DFT results

When Pd2Cu3Au3 [P2/m] is calculated with LDA (remark: doubtful: it includes the strain energy of another functional's geometry), the energy of formation is 0.0 eV per atom.
We ran SCAN+rVV10 on SnPt2S3Se3 [P3m1] and found that its energy of formation is -0.5 eV per atom.